formula  system  functional  result
free pair of neutral ruthenium and xenon atoms  lowest state identified, spin-unrestricted SCF  scalar-relativistic r2SCAN  ⟨S²⟩(R = 0.35 Å) 2.01; ⟨S²⟩(R = 0.4 Å) 2.01; ⟨S²⟩(R = 0.45 Å) 2.01; ⟨S²⟩(R = 0.5 Å) 1.00; ⟨S²⟩(R = 0.6 Å) 0.00; ⟨S²⟩(R = 0.7 Å) 0.71
an isolated pair of neutral V and As atoms  lowest electronic state found, spin-unrestricted  scalar-relativistic r2SCAN  ⟨S²⟩(R = 0.25 Å) 0.00; ⟨S²⟩(R = 0.3 Å) 0.00; ⟨S²⟩(R = 0.35 Å) 0.00; ⟨S²⟩(R = 0.4 Å) 0.00; ⟨S²⟩(R = 0.45 Å) 0.00; ⟨S²⟩(R = 0.5 Å) 0.00
free pair of neutral molybdenum and iridium atoms  lowest state identified, spin-unrestricted SCF  scalar-relativistic r2SCAN  ⟨S²⟩(R = 0.8 Å) 3.87; ⟨S²⟩(R = 0.9 Å) 3.80; ⟨S²⟩(R = 1 Å) 3.79; ⟨S²⟩(R = 1.1 Å) 3.78; ⟨S²⟩(R = 1.2 Å) 3.76; ⟨S²⟩(R = 1.3 Å) 3.76
free pair of neutral aluminum and technetium atoms  lowest state identified, spin-unrestricted SCF  scalar-relativistic r2SCAN  ⟨S²⟩(R = 1.1 Å) 0.00; ⟨S²⟩(R = 1.2 Å) 2.01; ⟨S²⟩(R = 1.3 Å) 2.01; ⟨S²⟩(R = 1.4 Å) 2.01; ⟨S²⟩(R = 1.5 Å) 6.03; ⟨S²⟩(R = 1.6 Å) 6.04
free pair of neutral cadmium and tin atoms  lowest state identified, spin-unrestricted SCF  scalar-relativistic r2SCAN  ⟨S²⟩(R = 0.8 Å) 0.00; ⟨S²⟩(R = 0.9 Å) 0.00; ⟨S²⟩(R = 1 Å) 0.00; ⟨S²⟩(R = 1.1 Å) 0.00; ⟨S²⟩(R = 1.2 Å) 2.01; ⟨S²⟩(R = 1.3 Å) 2.01
free pair of neutral technetium and gold atoms  lowest state identified, spin-unrestricted SCF  scalar-relativistic r2SCAN  ⟨S²⟩(R = 1.5 Å) 6.01; ⟨S²⟩(R = 1.6 Å) 6.01; ⟨S²⟩(R = 1.8 Å) 6.01; ⟨S²⟩(R = 2 Å) 12.03; ⟨S²⟩(R = 2.2 Å) 12.03
free pair of neutral scandium and arsenic atoms  lowest state identified, spin-unrestricted SCF  scalar-relativistic r2SCAN  ⟨S²⟩(R = 2 Å) 0.00; ⟨S²⟩(R = 2.2 Å) 0.00
free pair of neutral neon and technetium atoms  lowest state identified, spin-unrestricted SCF  scalar-relativistic r2SCAN  ⟨S²⟩(R = 1.1 Å) 0.77; ⟨S²⟩(R = 1.2 Å) 3.78; ⟨S²⟩(R = 1.3 Å) 3.78; ⟨S²⟩(R = 1.4 Å) 3.77; ⟨S²⟩(R = 1.5 Å) 3.77; ⟨S²⟩(R = 1.6 Å) 3.78
an isolated pair of neutral Br and I atoms  lowest electronic state found, spin-unrestricted  scalar-relativistic r2SCAN  ⟨S²⟩(R = 0.3 Å) 6.02; ⟨S²⟩(R = 0.35 Å) 2.01; ⟨S²⟩(R = 0.4 Å) 2.01; ⟨S²⟩(R = 0.45 Å) 2.00; ⟨S²⟩(R = 0.5 Å) 12.01; ⟨S²⟩(R = 0.6 Å) 6.01
free pair of neutral vanadium and gold atoms  lowest state identified, spin-unrestricted SCF  scalar-relativistic r2SCAN  ⟨S²⟩(R = 1.3 Å) 6.01; ⟨S²⟩(R = 1.4 Å) 6.02; ⟨S²⟩(R = 1.5 Å) 6.02; ⟨S²⟩(R = 1.6 Å) 6.02; ⟨S²⟩(R = 1.8 Å) 6.02; ⟨S²⟩(R = 2 Å) 6.02
free pair of neutral gallium and thallium atoms  lowest state identified, spin-unrestricted SCF  scalar-relativistic r2SCAN  ⟨S²⟩(R = 0.8 Å) 0.00; ⟨S²⟩(R = 0.9 Å) 0.00; ⟨S²⟩(R = 1 Å) 2.01; ⟨S²⟩(R = 1.1 Å) 2.01; ⟨S²⟩(R = 1.2 Å) 2.01; ⟨S²⟩(R = 1.3 Å) 2.01
free pair of neutral chlorine and ruthenium atoms  lowest state identified, spin-unrestricted SCF  scalar-relativistic r2SCAN  ⟨S²⟩(R = 2 Å) 3.76
free pair of neutral technetium and indium atoms  lowest state identified, spin-unrestricted SCF  scalar-relativistic r2SCAN  ⟨S²⟩(R = 1.4 Å) 0.00; ⟨S²⟩(R = 1.5 Å) 2.03; ⟨S²⟩(R = 1.6 Å) 2.03; ⟨S²⟩(R = 1.8 Å) 6.10; ⟨S²⟩(R = 2 Å) 6.14; ⟨S²⟩(R = 2.2 Å) 6.23
an isolated pair of neutral Cl and Ba atoms  lowest electronic state found, spin-unrestricted  scalar-relativistic r2SCAN  ⟨S²⟩(R = 0.25 Å) 1.76; ⟨S²⟩(R = 0.3 Å) 4.32; ⟨S²⟩(R = 0.35 Å) 0.75; ⟨S²⟩(R = 0.4 Å) 0.75; ⟨S²⟩(R = 0.45 Å) 0.75; ⟨S²⟩(R = 0.5 Å) 0.76
free pair of neutral silver and barium atoms  lowest state identified, spin-unrestricted SCF  scalar-relativistic r2SCAN  ⟨S²⟩(R = 0.35 Å) 0.76; ⟨S²⟩(R = 0.4 Å) 0.76; ⟨S²⟩(R = 0.45 Å) 0.76; ⟨S²⟩(R = 0.5 Å) 3.76; ⟨S²⟩(R = 0.6 Å) 4.76; ⟨S²⟩(R = 0.7 Å) 3.76
an isolated pair of neutral Cd and Hg atoms  lowest electronic state found, spin-unrestricted  scalar-relativistic r2SCAN  ⟨S²⟩(R = 2.6 Å) 0.00; ⟨S²⟩(R = 2.8 Å) 0.00; ⟨S²⟩(R = 3 Å) 0.00
free pair of neutral titanium and iridium atoms  lowest state identified, spin-unrestricted SCF  scalar-relativistic r2SCAN  ⟨S²⟩(R = 0.3 Å) 8.76; ⟨S²⟩(R = 0.35 Å) 0.75; ⟨S²⟩(R = 0.4 Å) 0.76; ⟨S²⟩(R = 0.45 Å) 3.76; ⟨S²⟩(R = 0.5 Å) 3.76; ⟨S²⟩(R = 0.6 Å) 3.76
free pair of neutral nitrogen and thallium atoms  lowest state identified, spin-unrestricted SCF  scalar-relativistic r2SCAN  ⟨S²⟩(R = 1.8 Å) 2.02; ⟨S²⟩(R = 2 Å) 2.04
free pair of neutral zinc and gold atoms  lowest state identified, spin-unrestricted SCF  scalar-relativistic r2SCAN  ⟨S²⟩(R = 0.8 Å) 0.76; ⟨S²⟩(R = 0.9 Å) 0.76; ⟨S²⟩(R = 1 Å) 0.76; ⟨S²⟩(R = 1.1 Å) 0.76; ⟨S²⟩(R = 1.2 Å) 0.76; ⟨S²⟩(R = 1.3 Å) 0.76
free pair of neutral oxygen and manganese atoms  lowest state identified, spin-unrestricted SCF  scalar-relativistic r2SCAN  ⟨S²⟩(R = 0.4 Å) 3.75; ⟨S²⟩(R = 0.45 Å) 0.75; ⟨S²⟩(R = 0.5 Å) 0.75; ⟨S²⟩(R = 0.6 Å) 0.75; ⟨S²⟩(R = 0.7 Å) 0.75; ⟨S²⟩(R = 0.8 Å) 0.75
free pair of neutral titanium and bismuth atoms  lowest state identified, spin-unrestricted SCF  scalar-relativistic r2SCAN  ⟨S²⟩(R = 0.7 Å) 0.76; ⟨S²⟩(R = 0.8 Å) 0.76; ⟨S²⟩(R = 0.9 Å) 0.75; ⟨S²⟩(R = 1 Å) 0.75; ⟨S²⟩(R = 1.1 Å) 0.75; ⟨S²⟩(R = 1.2 Å) 3.79
free pair of neutral helium and rhodium atoms  lowest state identified, spin-unrestricted SCF  scalar-relativistic r2SCAN  ⟨S²⟩(R = 0.7 Å) 0.76; ⟨S²⟩(R = 0.8 Å) 0.76; ⟨S²⟩(R = 0.9 Å) 0.76; ⟨S²⟩(R = 1 Å) 0.76; ⟨S²⟩(R = 1.1 Å) 0.76; ⟨S²⟩(R = 1.2 Å) 0.76
single gas-phase pair of neutral Sr atoms  lowest state identified, spin-unrestricted SCF  scalar-relativistic r2SCAN  ⟨S²⟩(R = 2.2 Å) 2.03; ⟨S²⟩(R = 2.4 Å) 2.07; ⟨S²⟩(R = 2.6 Å) 2.11; ⟨S²⟩(R = 2.8 Å) 2.14; ⟨S²⟩(R = 3 Å) 1.15; ⟨S²⟩(R = 3.25 Å) 1.16
free pair of neutral scandium and lutetium atoms  lowest state identified, spin-unrestricted SCF  scalar-relativistic r2SCAN  ⟨S²⟩(R = 0.3 Å) 2.01; ⟨S²⟩(R = 0.35 Å) 2.01; ⟨S²⟩(R = 0.4 Å) 2.13; ⟨S²⟩(R = 0.45 Å) 2.07; ⟨S²⟩(R = 0.5 Å) 2.03; ⟨S²⟩(R = 0.6 Å) 2.00